Computed values

Compound	Symmetry	Functional	Result
La2RhTe	R-3m	r2SCAN+rVV10	σ_abs/V for a small spherical nanoparticle in water at λ = 400–700 nm 11 μm²/μm³; σ_abs/V for a small spherical nanoparticle in water at λ = 700–1350 nm 6.8 μm²/μm³
Pd3Pt3In intermetallic	P63/m	r2SCAN	μ_Pd 0.15 Bohr magnetons; μ_Pt 0.14 Bohr magnetons
BaMg2Ga2N4 (barium magnesium gallium nitride)	Cm	r2SCAN	hole eff. mass (18° from c) 2.0 m_0; mh at 18° to the (100) plane normal 2.1 m_0; effective hole mass parallel to b 2.7 m_0
GdVB4 (gadolinium vanadium boride)	Pbam	r2SCAN	average atomic basin volume of gadolinium from Bader analysis 14.3 Å³; average atomic basin volume of vanadium from Bader analysis 9.2 Å³; average atomic basin volume of boron from Bader analysis 9.4 Å³
SrIn2CrF8 (strontium indium chromium fluoride)	P-1	r2SCAN+U	abs(CQ) for In 249 MHz; highest In NQR frequency 41.0 MHz; electric field gradient Vzz at Cr -1.15 ×10²¹ V/m²; EFG asymmetry parameter η at the Cr site 0.67; abs(CQ) for Cr 4.18 MHz; highest Cr NQR frequency 2.24 MHz
Ni8Au	I4/mmm	r2SCAN+SOC	orbital moment μL of Au for spins parallel to the c axis 0.031 Bohr magnetons; local orbital moment on Au for spin quantisation along the a axis 0.031 Bohr magnetons
CsNaBe2F6	C2/c	r2SCAN	DOS effective mass md* of the conduction band 0.55 m_0; conduction-band effective DOS at room temperature 1e+19 cm⁻³; spacing of the two lowest CBs 1.85 eV; mh 3.7 m_0; density of states effective mass of holes 5.7 m_0; effective density of states in the valence band at room temperature 3.4e+20 cm⁻³
LuNi2O4 (lutetium nickel oxide)	Fd-3m	r2SCAN+U	real part ε1 of the complex permittivity for 633 nm light 2.4; ε2 at 633 nm 6.7
Ag2Zn9Ga intermetallic	P4/mmm	r2SCAN	nearest-neighbour Ag–Zn distance 2.74 Å; nearest-neighbour Zn–Ga distance 2.74 Å; nearest-neighbour spacing d(Zn–Zn) 2.74 Å
KBa2Os3O12 (potassium barium osmium oxide)	R-3m	r2SCAN	plasma frequency 0.93 eV; square root of the mean-square Fermi velocity 2.23 ×10⁵ m/s; ρ0 × λ 134 ×10⁻¹⁶ Ω m²; min. plasma freq. 0.16 eV; ωp,max 1.13 eV; ρ0λ along the best axis 90.4 ×10⁻¹⁶ Ω m²
Pd2Ge (palladium germanide)	Pnma	r2SCAN	reflectance at a wavelength of 450 nm 51 %; reflectance at a wavelength of 550 nm 57 %; reflectance at a wavelength of 633 nm 55 %; reflectance at a wavelength of 650 nm 55 %
FeCoRhGa intermetallic	F-43m	r2SCAN	average atomic basin volume of iron from Bader analysis 10.4 Å³; average atomic basin volume of cobalt from Bader analysis 11.8 Å³; average atomic basin volume of rhodium from Bader analysis 16.7 Å³; average atomic basin volume of gallium from Bader analysis 11.5 Å³
LaPtCuGa5 intermetallic	Imm2	r2SCAN	imaginary dielectric function ε2 (interband only) at 3 eV 15; imaginary dielectric function ε2 (interband only) at 5 eV 7.7
C16H14S4	P21/c	r2SCAN+rVV10	formation energy from the elements 0.0 eV atom⁻¹
Ni2RhCu5 intermetallic	Pbam	r2SCAN	Ni 3d orbital occupancy per atom 8.9; occupied Ni 3d band centre relative to EF -1.39 eV; Rh 4d orbital occupancy per atom 8.5; occupied Rh 4d band centre relative to EF -2.63 eV; Cu 3d orbital occupancy per atom 9.8; occupied Cu 3d band centre relative to EF -2.88 eV
La3AuAl3Sn2	P-62m	r2SCAN	average atomic basin volume of lanthanum from Bader analysis 23.9 Å³; average atomic basin volume of gold from Bader analysis 32.0 Å³; average atomic basin volume of aluminum from Bader analysis 19.0 Å³; average atomic basin volume of tin from Bader analysis 34.5 Å³